hybrid DFT (HSE06) predicts that dilithium metasilicate (Li<sub>2</sub>SiO<sub>3</sub>) in Cmc2<sub>1</sub> has a computed minimum direct band gap of 7.56 eV. HSEsol gives ferrous fluoride (FeF<sub>2</sub>) in P4<sub>2</sub>/mnm a computed minimum direct band gap of 3.67 eV, a density of 4.38 g cm⁻³ and a formation energy ΔE<sub>cp</sub> relative to the most competing phases of -174 meV atom⁻¹. Experiment gives FeF2 (P42/mnm) a density of 4.28 g/cm³ (rutile). hybrid DFT (HSE06) predicts that PbPo in Fm-3m has a computed minimum direct band gap of 0.65 eV. hybrid DFT (HSE06) gives monoclinic bismuth chromite a computed minimum direct band gap of 3.10 eV. HSE06+D3 predicts that PbGe<sub>2</sub>I<sub>6</sub> in R-3m has a computed minimum direct band gap of 2.41 eV, a computed E<sub>gap</sub> with SO coupling of 2.17 eV, a density of 5.75 g cm⁻³ and a formation energy ΔE<sub>cp</sub> relative to the most competing phases of 12 meV atom⁻¹. hybrid DFT (HSE06) predicts that In6WO12 in R-3 has a computed minimum direct band gap of 3.72 eV and a computed E<sub>gap</sub> with SO coupling of 3.70 eV. HSE06+D3 gives CdSbS2Cl in Pnma a computed minimum direct band gap of 2.61 eV, a density of 4.94 g cm⁻³ and a formation energy ΔE<sub>cp</sub> relative to the most competing phases of -18 meV atom⁻¹. hybrid DFT (HSE06) predicts that Cu<sub>2</sub>In<sub>2</sub>SeS<sub>3</sub> in C2 has a computed minimum direct band gap of 1.18 eV, a density of 4.95 g cm⁻³ and a formation energy ΔE<sub>cp</sub> relative to the most competing phases of 4 meV atom⁻¹. As measured, CuInS1.5Se0.5 (alloy, I-42d) has a band gap of 1.3 eV (film, spray pyrolysis). hybrid DFT (HSE06) gives zirconium titanium oxide (Zr<sub>2</sub>TiO<sub>6</sub>) in P4<sub>2</sub>/mnm a computed minimum direct band gap of 4.32 eV, a computed E<sub>gap</sub> with SO coupling of 4.24 eV, a density of 5.06 g cm⁻³ and a formation energy ΔE<sub>cp</sub> relative to the most competing phases of 65 meV atom⁻¹. hybrid DFT (HSE06) predicts that aluminum sulfide (Al<sub>6</sub>S<sub>7</sub>) in P2<sub>1</sub>/m has a computed minimum direct band gap of 0.67 eV. hybrid DFT (HSE06) predicts that lead tin telluride (PbSn<sub>4</sub>Te<sub>5</sub>) in I4/mmm has a computed minimum direct band gap of 0.37 eV. hybrid DFT (HSE06) predicts that Cu<sub>2</sub>ZnGeTeS<sub>3</sub> in P1 has a computed minimum direct band gap of 1.64 eV, a computed E<sub>gap</sub> with SO coupling of 1.57 eV, a density of 4.86 g cm⁻³ and a formation energy ΔE<sub>cp</sub> relative to the most competing phases of 41 meV atom⁻¹. r²SCANh predicts that erbium bismuth oxide (ErBiO<sub>3</sub>) in R3c (remark: 4f levels left out) has a computed minimum direct band gap of 4.53 eV and a computed E<sub>gap</sub> with SO coupling of 3.97 eV. hybrid DFT (HSE06) predicts that lithium strontium ruthenium oxide (LiSr<sub>3</sub>RuO<sub>6</sub>) in R-3c has a computed minimum direct band gap of 2.93 eV. hybrid DFT (HSE06) gives lanthanum scandium telluride (LaSc<sub>3</sub>Te<sub>6</sub>) in P2<sub>1</sub>/m a computed minimum direct band gap of 0.53 eV, a computed E<sub>gap</sub> with SO coupling of 0.35 eV, a density of 5.73 g cm⁻³ and a formation energy ΔE<sub>cp</sub> relative to the most competing phases of 34 meV atom⁻¹. hybrid DFT (HSE06) predicts that Ga<sub>2</sub>Si<sub>2</sub>O<sub>7</sub> in C2/m has a computed minimum direct band gap of 5.74 eV.